Simulation summary

| compound | system | functional | remark | average formation energy per adsorbate at a coverage of 3.6 nm⁻², relative to gas-phase SiH4 and H2 [eV] | average formation energy per adsorbate at a coverage of 4.5 nm⁻², relative to gas-phase SiH4 and H2 [eV] | average formation energy per adsorbate at a coverage of 5.3 nm⁻², relative to gas-phase SiH4 and H2 [eV] | average formation energy per adsorbate at a coverage of 6.2 nm⁻², relative to gas-phase SiH4 and H2 [eV] | average formation energy per adsorbate at a coverage of 7.1 nm⁻², relative to gas-phase SiH4 and H2 [eV] |
|---|---|---|---|---|---|---|---|---|
| SiH3-covered Mo(110) | slab cell with a surface area of 1.12 nm² | r2SCAN+rVV10//rev-vdW-DF2 | at best metastable in rev-vdW-DF2 | -2.46 | -2.41 | -2.37 | -2.21 | -1.93 |